Simulation summary

Within PET-MAD-S 1.6 (machine-learned potential), TlSiP (space group R3m, no. 160) is found to have a Hill-averaged shear modulus GH of 31.96 GPa, an E_Hill of 82.24 GPa, a second-order elastic constant C11 of 105.2 GPa, a second-order elastic constant C12 of 45.04 GPa, a second-order elastic constant C13 of 34.74 GPa and a second-order elastic constant C33 of 140.6 GPa.

Within GW (G0W0 from r2SCAN), ordered In0.5Al0.5N (space group P3m1, no. 156) (ε_biax = +0.5% in the (11-20) plane) is found to have a calculated lowest direct band-gap energy E_dir of 2.083 eV. Experimentally, In0.5Al0.5N (alloy, wurtzite, P63mc) has an optical gap of 2.56 eV (film, sputtered on sapphire, degenerate n-type 10^20-10^21 cm-3, Burstein-Moss shifted).

Within AM05, ordered Mg0.8Zn0.2O (space group R-3m, no. 166) (pressure: 12 GPa) is found to have an average volume per atom of 9.0 Å3/atom.

Within HSE06, YRu2GeP (space group I4mm, no. 107) (remark: doubtful: it includes the strain energy of another functional's geometry) is found to have a heat of formation of -1.09 eV/atom.

Within AM05, Zr5In3 (space group Cmmm) is found to have a DOS near EF (about ±0.2 eV) of 0.923 states/eV per atom.

Sc2MnAgC (space group P4/mmm) (+0.5% uniaxial strain along [001]) was studied in r2SCAN+rVV10, where its DOS near EF (about ±0.4 eV) equals 0.475 states/eV per atom and its largest single-site spin moment (m_max) equals 3.108 μB.

MgGa2Te3Se (space group P1, no. 1) was studied in rev-vdW-DF2, where its direction-averaged hole mass mh (harmonic mean) equals 0.311 m0.

ordered Cs0.2Na0.8H (space group C2/m, no. 12) was studied in PET-MAD-S 1.6 (machine-learned potential), where its compression modulus equals 14 GPa.